First-principles data

clean TiN(100), MoCl5 adsorbed on a full inhibitor layer of hexafluoroacetylacetone (enol) (bound by Hhfac → C5HO2F6* + ½ H2; 2.8 per nm²), 1.78 nm² surface unit cell | rev-vdW-DF2//r2SCAN+rVV10 (remark: not checked against measurements; the adsorbed precursor is ionized, so this holds only at about one per cell) | E_ads of the molecule (negative = bound) -0.60 eV
gas-phase reaction Si(CH3)3(OH) → Si(CH2)(CH3)2 + H2O | ωB97M(2)//PBE0-D3(BJ) (remark: the same calculation in ωB97M-V missed its lab check on main-group barriers; the saddle lies below the separated products) | activation enthalpy at 298 K (one step) 302.7 kJ/mol
amorphous HfO2 with 6.7 OH per nm², reaction O-[C5H13O2Si]* + Hf(OtBu)4 → O-Hf(OtBu)3* + [C5H13O2Si]OtBu* (Hf(OtBu)4 = tetrakis(tert-butoxo)hafnium) at a full inhibitor layer of trimethoxy(propyl)silane (bound by Si(nPr)(OMe)3 + H* → SiC5H13O2* + CH4O; 2.5 per nm²), 1.19 nm² cell, gas at 10 Pa | transition-state theory on HSE06-D3(BJ)//r2SCAN+rVV10 (remark: not checked against measurements; a higher saddle may lie on the way; an unconfirmed saddle; crowded by its periodic images; one patch of a glass that a learned potential made; other bonds change too; the product can fall back, so it assumes a further step that takes 1 s; with estimated vibrations) | log10 of the site-normalized net reaction rate in s⁻¹ at 150 °C, with competing channels neglected -38.7 | log10 of the site-normalized net reaction rate in s⁻¹ at 250 °C, with competing channels neglected -35.3 | log10 of the site-normalized net reaction rate in s⁻¹ at 350 °C, with competing channels neglected -33.0
C14 Os2Sc, DFT-r2SCAN optimised crystal structure | LAK + Boltzmann transport with a constant mean free path (remark: not checked against measurements) | orbital MR (B ⊥ I, Bλ = 100 T nm, three-axis average) 1.5 % | orbital MR (B ⊥ I, Bλ = 1000 T nm, three-axis average) 43 % | relative resistivity change from orbital motion in a longitudinal magnetic field, averaged over three axes at Bℓ = 100 T nm 0.61 % | relative resistivity change from orbital motion in a longitudinal magnetic field, averaged over three axes at Bℓ = 1000 T nm 14 %
Rh (space group Fm-3m), carbon interstitial at a coherent twin boundary (CTB) lying on (111) | PBEsol on r2SCAN geometries (remark: not checked against measurements) | segregation energy for the most stable site in the planar fault, with negative values meaning binding 0.176 eV | ΔE_seg (most favorable site near the fault, negative = segregation favored) 0.019 eV
Cu (space group Fm-3m), Ag_Cu-C_i pair, 108-site supercell, pair separation 2.16 Å, 4 common host neighbors, C coordinated by 5 Cu | DFT-r2SCAN | d_min(C-Cu) 1.85 Å
extra Ti atom on the surface of free-standing puckered monolayer GeS | r2SCAN+rVV10 + SOC (remark: the same atoms are lower as another defect; such values missed their lab check) | (0/-1) CTL above the VBM 2.05 eV | (0/-1) CTL below the CBM -0.10 eV | charge-state transition energy E(0/-1) on the absolute vacuum scale -3.28 eV
Zn-substituted wurtzite Al0.67Sc0.33N, 12.5% on cation sites, with 4.17% of N sites vacant to compensate, no applied stress, one quasirandom Al26Sc16Zn6N46 supercell, single-domain homogeneous reversal by way of the h-BN-type structure | r2SCAN+rVV10 (remark: not checked against measurements) | polarization switching barrier 46.8 meV per formula unit | reaction energy of polarization switching, E_final − E_initial, without dopant rearrangement 23.4 meV per formula unit
reaction Ru(PhEt)(chd)* → Ru(cyclo[CH2CHCHCHCHCH])(PhEt)* + H* on Ru(0001) precovered with 5.0 O per nm², 1.59 nm² cell, PhEt: ethylbenzene, chd: 1,3-cyclohexadiene | optB88-vdW//rev-vdW-DF2 (remark: the same calculation in rev-vdW-DF2 missed its lab check on clean surfaces' barriers) | reaction barrier measured from the adsorbed reactant 1.33 eV | transition-state energy relative to that on the clean surface, both referenced to the gas phase 0.38 eV
aqueous [Ni(C3H5NO2S)(H2O)3], octahedral, triplet, ligand bound by 1 amine N, 1 carboxyl O and 1 thiol S; ligand, in any protonation state: L-cysteinate | ωB97M-V/SMD//B3LYP-D4 with no outer waters | Wiberg index of the nickel–amine nitrogen bond 0.22 | Wiberg index of the nickel–carboxyl oxygen bond 0.18 | Wiberg bond order from Ni to the ligand's thiol S 0.35 | smallest WBI between Ni and a coordinated water molecule 0.12 | largest Wiberg index between nickel and any aqua ligand 0.14
amorphous Si2N2O surface terminated with 1.7 NH2, 3.4 OH and 3.4 NH groups per nm², reaction O-H* + Si3H8 → O-SiH(SiH3)2* + H2, 1.18 nm² periodic slab, gas held at 10 Pa | transition-state theory on ωB97M-V//r2SCAN+rVV10 (remark: r2SCAN+rVV10 missed its lab check on sticking probabilities; its edge-sharing tetrahedra may be unusually reactive; one patch of a glass that a learned potential made; the slab has a lower form) | log10 of the site-normalized net reaction rate in s⁻¹ at 150 °C, with competing channels neglected -11.1 | log10 of the site-normalized net reaction rate in s⁻¹ at 250 °C, with competing channels neglected -9.1 | log10 of the site-normalized net reaction rate in s⁻¹ at 350 °C, with competing channels neglected -7.7 | log10 of the site-normalized net reaction rate in s⁻¹ at 450 °C, with competing channels neglected -6.7
amorphous InGaZnO4 with 6.9 OH groups/nm², B atom (bonded to 3 F, and to O of the surface) of intact adsorbed BF3, coverage 0.86 × 10¹⁴ cm⁻² | PBEsol ΔSCF on r2SCAN+rVV10 geometries (remark: its lab check passed, but had no case like this; one small patch, and a learned potential made the glass; the surface is metastable, as it has a lower form; partly dissociated, with a bond stretched by over 18%; a bond of the surface opens) | binding energy Eb of the boron 1s level with respect to the vacuum level of the surface without adsorbates (calibrated to one measured line) 198.67 eV